First-principles data

According to SevenNet-l3i5+D3(BJ) (machine-learned potential), $\mathrm{Cu_{Zn}}$ (site 2 of 3) in monoclinic MgZnO$_{2}$ (Cm) (substituted fraction x = 1/9) has a substitution energy E$_{sub}$ of 2.74 eV.

According to PBEsol, cubic Li$_{2}$ZnGe(110) (F$\bar{4}$3m) (8.6 Å thick film) has a work function φ of 3.38 eV.

According to BLYP, trigonal Na$_{3}$ClI$_{2}$(11$\bar{2}$0) (P$\bar{3}$m1) (8.8 Å thick film) has a calculated smallest valence-to-conduction band gap at the same k-point of 3.550 eV.

According to r2SCAN, $\mathrm{In_{Si}}$ in monoclinic Ti$_{2}$SiGe (C2/m) (14.3% In-doped) has a unit-cell parameter a of 5.746 Å, a lattice parameter b of 7.614 Å, a length of lattice vector c of 2.883 Å, a mean dopant–neighbour distance over the 12 closest atoms of 2.889 Å and a volumetric strain based on volume per atom of 1.812 %.

According to PBE, a film, in (0001) orientation, of Ag (silver) (slab thickness of about 12 Å) has a work function φ of 4.45 eV.

At the PBEsol level, monoclinic Ge$_{3}$SnSi$_{2}$N$_{8}$ (Pm) shows a G$_{Hill}$ of 64.72 GPa, a polycrystalline Young's modulus (Hill) of 173.7 GPa and a highest Γ-point phonon frequency of the simulation cell of 974.7 1/cm.

According to PBEsol, monoclinic SiGe$_{5}$N$_{8}$ (Pm) has a calculated maximum gap around the Fermi energy of 2.374 eV and a calculated HOMO-LUMO energy gap ΔE$_{HL}$ of 2.374 eV.

At the r2SCAN+rVV10 level, Sn substituting for Sb (site 2 of 2) in GeSb2Te4 (R3m) (1 in 8) shows a unit-cell parameter a of 4.234 Å, a length of lattice vector c of 41.84 Å, a mean dopant–neighbour distance over the 6 closest atoms of 3.091 Å and a volumetric strain based on volume per atom of -1.032 %.

At the PBEsol+D3(BJ) level, orthorhombic LaSO(110) (Cmce) (10.9 Å thick film) shows an electron affinity χ of 1.70 eV.

According to MACE-MPA-0 (machine-learned potential), H-phase Ti$_{2}$AlN has a formation energy per atom of -1.20 eV atom⁻¹.

According to PBE+D3(BJ), $\mathrm{As_{Se}}$ in trigonal PtSeTe (P3m1) (substituted fraction x = 1/9) has a substitution energy E$_{sub}$ of 0.12 eV.

At the PBE level, rhombohedral PbSiGe$_{2}$ (R3m) (remark: without LO-TO splitting) shows a highest phonon wavenumber at q = 0 (without LO–TO splitting) of 346 1/cm.

At the SCAN level, a 2D form of MoSe$_{2}$ (molybdenum diselenide) shows an electron affinity χ of 3.80 eV.

At the PBEsol level, a (11-20) film of HgIn (about 7 Å thick) shows an electronic density of states near the Fermi level (within about 0.2 eV) of 0.447 states/eV per atom.

According to LDA, rhombohedral Pb$_{2}$STe(11$\bar{2}$0) (R$\bar{3}$m) (8.7 Å thick film) (remark: doubtful: it includes the strain energy of another functional's geometry) has a surface energy γ of 0.42 J/m^2.

According to r2SCAN+D3(BJ), a 2D form of rhombohedral CdCl$_{2}$ (cadmium chloride) (R$\bar{3}$m) (2-layer) has an average distance from each atom to its closest neighbor of 2.643 Å, a thickness between the outermost atoms of 8.779 Å and a mean interlayer distance of 5.882 Å.

According to r2SCAN, neutral $\mathrm{V_{As}}$ (site 3 of 6) in trigonal In$_{5}$AlAs$_{6}$ (P3m1) (36-atom supercell) has a largest single-site spin moment (m$_{max}$) of 0.074 Bohr magnetons.

At the PBEsol level, beta-iron monoboride(001) (4.0 Å thick film) shows a work function φ of 4.87 eV. Experiment gives FeB (Pnma) a work function of 3.6 eV.

According to PBE, $\mathrm{Br_{S}}$ (site 2 of 6) in monoclinic TaMo$_{3}$S$_{6}$Se$_{2}$ (Pm) (substituted fraction x = 1/12) (remark: doubtful: it includes the strain energy of another functional's geometry) has a substitution energy E$_{sub}$ of 0.07 eV.

At the PET-OMat-S (machine-learned potential) level, orthorhombic MgScGe$_{2}$(010) (Amm2) (4.0 Å thick film) shows a surface energy γ of 1.04 J/m^2.

According to PBEsol, A-type lanthanum oxide(0001) (18.1 Å thick film) has a surface energy γ of 0.77 J/m^2.

At the PBE level, monoclinic Pt$_{3}$TeS$_{3}$Se$_{2}$ (Cm) (remark: doubtful) shows an electronic density of states near the Fermi level (within about 0.4 eV) of 0.236 states/eV per atom.

At the PBEsol level, Sb substituting for Mg (site 3 of 3) in Mg6ZnO7 (C2/m) (1 in 18) shows a calculated maximum gap around the Fermi energy of 1.941 eV and a calculated HOMO-LUMO energy gap ΔE$_{HL}$ of 0.107 eV.

At the PBE level, the (010) surface of TaNbBi2 (Imm2) (5.8 Å film) shows a surface energy γ of 0.93 J/m^2.

At the LDA level, Pb substituting for Ga (site 2 of 2) in InGaAlAs3 (Cm) (1 in 6) shows a calculated HOMO-LUMO energy gap ΔE$_{HL}$ of 0.000 eV.

According to PBE, orthorhombic ScTaGaAl(110) (Pmm2) (9.4 Å thick film) has a work function φ of 4.30 eV.

At the r2SCAN level, $\mathrm{Ru_{Ni}}$ in cubic LiNiGa$_{2}$ (Fm$\bar{3}$m) (substituted fraction x = 1/8) shows an electronic density of states near the Fermi level (within about 0.4 eV) of 0.296 states/eV per atom.

According to SevenNet-0 (machine-learned potential), monoclinic RuNiGeSi (P2$_{1}$/m) has a compression modulus of 167 GPa.

According to BLYP, neutral $\mathrm{V_{P}}$ in wurtzite indium phosphide (In-rich limit, 36-atom supercell) (remark: doubtful: it includes the strain energy of another functional's geometry) has an E$_{f}$ of 1.39 eV.

According to PBEsol, antifluorite lithium telluride has a formation energy per atom of -1.03 eV atom⁻¹. Experiment gives it a formation enthalpy of -85 kcal/mol (298 K).

According to PBEsol, monoclinic Pt$_{2}$AuAg (P2/m) has a unit-cell parameter a of 4.833 Å, a lattice parameter b of 2.785 Å, a length of lattice vector c of 4.953 Å and a conventional-cell β of 109.2 deg.

At the TPSS level, tetragonal Cd$_{2}$ZnS$_{2}$Se(100) (I$\bar{4}$m2) (8.1 Å thick film) shows a calculated smallest valence-to-conduction band gap at the same k-point of 1.734 eV.